Simulation summary

With HSE06+D3(BJ), we obtain for a missing sulfur atom with 2 added fluorine atoms near the monolayer-MoS2/amorphous-Al2O3 interface (1.5 Å from interface 1 in monolayer MoS2) (remark: one site in one model; a broken-symmetry spin state; includes a wider rearrangement of the stack; its depth differs with its charge; not checked against measurements) an energy required to remove 2 F as free atoms, with the charge staying at -1 of 7.93 eV.
With r2SCAN meta-GGA, we obtain for a V_N–2F complex near the Al2O3/Al0.25Ga0.75N(0001) interface (depth 1.5 Å in the Al0.25Ga0.75N, Ga-polar (0001) face against Al2O3, interface 1) (remark: one site in one model; the defect moves or rebonds away from this site; a lower state of another sort isn't counted; includes a wider rearrangement of the stack; not checked against measurements) an Eb(2 F), free-atom reference, positive if bound, EF at EV(Al0.25Ga0.75N) of 6.83 eV.
With HSE06 hybrid DFT, we obtain for an O vacancy with added 2 F near the interface of amorphous HfO2 on amorphous SiO2 (0.8 Å into the amorphous SiO2 from interface 1) (remark: one site in one model; a nearby site is lower; a lower state of another sort isn't counted; not checked against measurements) a binding energy of 2 F relative to free atoms (positive = bound), with the Fermi level at the valence band maximum of amorphous HfO2 of 4.90 eV.
Calculations on an O vacancy with added 2 F near the interface of SiO2 on the polar faces of GaN (1.4 Å into the amorphous SiO2 from interface 2, the N face, (000-1), of GaN against SiO2) with HISS (remark: one site in one model; includes a wider rearrangement of the stack; not checked against measurements) yield an Eb(2 F), free-atom reference, positive if bound, EF at EV(GaN) of 4.16 eV and a dissociation energy into 2 free F atoms, Fermi level at midgap of GaN of 8.22 eV.
With r2SCAN meta-GGA, we obtain for a V_O–2F complex near the Al2O3/GaN(0001) interface (1.1 Å from the N-face GaN (000-1) interface (interface 2) into the amorphous Al2O3) (remark: one site in one model; the defect moves or rebonds away from this site; not checked against measurements) an energy required to remove 2 F as free atoms, with the charge staying at 0 of 10.79 eV, a dissociation energy into 2 free F atoms, Fermi level at midgap of GaN of 10.79 eV and a binding energy w.r.t. 2 gas-phase F atoms (positive when bound), Fermi level at the conduction band edge of GaN of 10.79 eV.
Calculations on an O vacancy with added 2 F near the interface of SiO2 on Si(001) (model 3) (0.3 Å from interface 1 on the Si side) with HSE06 hybrid DFT (remark: one site in one model; includes a wider rearrangement of the stack; not checked against measurements) yield an energy required to remove 2 F as free atoms, with the charge staying at 0 of 9.51 eV, a binding energy relative to 2 free F atoms (positive if bound), Fermi level at the VBM of Si of 9.51 eV, a binding energy relative to 2 free F atoms (positive if bound), Fermi level at mid-gap of Si of 9.51 eV and an energy to remove 2 F atoms to the free-atom limit, Fermi level at the bottom of the Si conduction band of 9.51 eV.